Calculations on the splitting of a free MoH2F3 molecule into neutral MoH2F2 and F fragments with PBE0-D3(BJ)//ωB97X-D3(BJ) (remark: not checked against measurements; a ground state's spin is unsure) yield a BDE(0 K) of 4.28 eV.
With HSE06, we obtain for the Sn_Ba defect in tetragonal TiBaO3 (P4mm) (remark: the perfect host is probably unstable at 0 K; the host's gap is unsure) a (2+/+) level relative to the valence band maximum of 1.41 eV, a (2+/+) level's depth below the conduction band minimum of 1.96 eV, a (+/0) level relative to the valence band maximum of 1.72 eV and a donor ionization energy (+/0) of 1.65 eV.
With HSE06-D3(BJ)//r2SCAN+rVV10, we obtain for the reaction Hf* + 4 F* + 4 HCl(g) → Hf vacancy + HfCl4(g) + 4 HF(g) at a top Hf atom (originally bonded to already come out onto the surface, 6.3 Å from its site, and has 6 F) on fluorinated (-111)-oriented slab of monoclinic HfO2 with 18.3 × 10¹⁴ fluorine atoms per cm² (for a reconstructed variant of the surface, lateral cell area 1.31 nm²) (remark: r2SCAN+rVV10 missed its lab check on which materials etch; the surface has many rebuilt forms, and lower ones may exist; the surface is metastable, as it has a lower form) an overall energy of reaction per atom etched of 3.14 eV.
With PBEsol (partly with r2SCAN force constants) + T-matrix and Boltzmann transport, we obtain for the H_i defect in α-Al2O3 (R-3c) (1E20 defects/cc, defect charge +1, free-carrier scattering off) (remark: the same calculation in r2SCAN missed its lab check on dopants that give free carriers; the defect's scattering is probably a little low) an average phonon-defect relaxation rate 1/τ at 2 THz, force-constant change only of 0.16 ns⁻¹, an average phonon-defect relaxation rate 1/τ at 3 THz, force-constant change only of 0.93 ns⁻¹, an average phonon-defect relaxation rate 1/τ at 4 THz, force-constant change only of 3.6 ns⁻¹, an average phonon-defect relaxation rate 1/τ at 6 THz, force-constant change only of 37 ns⁻¹, an average phonon-defect relaxation rate 1/τ at 8 THz, force-constant change only of 62 ns⁻¹ and an average phonon-defect relaxation rate 1/τ at 12 THz, force-constant change only of 92 ns⁻¹.
With LAK on r2SCAN geometries, we obtain for the monoclinic β polymorph of Ga2O3 (C2/m) with Ga-site Zr doping (site fraction 4.17%, dopant density 1.6×10²¹/cm³) (neutral dopant in a periodic supercell, site coordinated by 6 O, undoped r2SCAN lattice parameters, Cs site symmetry, without SOC) (remark: not checked against measurements) a free electrons per dopant of 1.
With transition-state theory on rev-vdW-DF2//r2SCAN+rVV10, we obtain for the reaction [C4H9S]* + Hf(NMe2)4 → NMe2* + [C4H9S]Hf(NMe2)3 (Hf(NMe2)4 = tetrakis(dimethylamido)hafnium) at a full inhibitor layer of butanethiol (bound by BuSH → C4H9S* + ½ H2; 6.1 per nm²) on Co (0001), bare (1.47 nm² surface unit cell, gas-phase pressure of 10 Pa) (remark: not checked against measurements; a surface atom is drawn up, over an unknown barrier; an inhibitor lifts off the surface, over an unknown barrier; from a constrained structure, not a true saddle; with estimated vibrations) a base-10 logarithm of the unimolecular rate constant from the adsorbed state in s⁻¹ at 250 °C of -36.1.
With ωB97M-V//ωB97X-D3(BJ), we obtain for gaseous SiMe2(OMe) (name: methoxodimethylsilicon) an RMS radius of the orbital vacated by vertical ionization of 1.7 Å.
Calculations on the Y_Pb defect in macedonite (TiPbO3) with DD-RSH-CAM (remark: this method missed its lab check on levels) yield an emission linewidth at 300 K for hole capture by the 0 charge state of 0.71 eV.
With ωB97M-V//ωB97X-D3(BJ), we obtain for Cl⁺ elimination from TaCl2⁺ in vacuum to yield TaCl (remark: not checked against measurements; includes a large, rough spin-orbit shift; a ground state's spin is unsure) an E_diss at 0 K of 10.18 eV.
With PBEsol ΔSCF on r2SCAN+rVV10 geometries, we obtain for a C atom (bonded to H, 2 C and Ru; one of 5 alike) of intact adsorbed (2,4-dimethylpentadienyl)(ethylcyclopentadienyl)ruthenium on hydroxyl-covered monoclinic HfO2(-111) with OH densities of 2.3 nm⁻² (terminal) and 2.3 nm⁻² (bridging) (surface coverage 0.76 nm⁻²) (remark: not checked against measurements) a core-level C 1s binding-energy shift (relative to C bonded to H, 2 C and Ru in gaseous Ru(EtCp)(dmpd), 1.43, 1.43 and 2.19 Å from its heavy neighbours) of -0.03 eV.
With r2SCAN+rVV10, we obtain for one HF molecule in SiN:H (amorphous, H content 20 at.%, model Si44N62H26) (at rest in the deepest energy well of a single cell, centered 2.15 Å from the closest atom of the undisturbed matrix, with a closest contact of 1.58 Å between H and N) (remark: the glass is a bond-switching model; for the intact gas, which may also react with the glass) a rigid-host harmonic ω_max of the guest of 2510 cm⁻¹, a harmonic vibrational frequency of the guest's 2nd highest mode with the glass atoms frozen of 1020 cm⁻¹, a harmonic wavenumber ν̃ of the 3rd highest guest mode in a rigid glass matrix of 1000 cm⁻¹, an ω_harm of the guest (4th highest mode, fixed host) of 240 cm⁻¹, an ω_harm of the guest (5th highest mode, fixed host) of 130 cm⁻¹ and an ω_harm of the guest (6th highest mode, fixed host) of 70 cm⁻¹.
With r2SCAN-D4//ωB97X-D3(BJ), we obtain for the gas-phase dissociative electron attachment e⁻ + MoOCl(NMe2) → MoO(NMe2)⁻ + Cl (remark: not checked against measurements; a ground state's spin is unsure) a 0 K thermochemical limit for the reaction of 3.88 eV.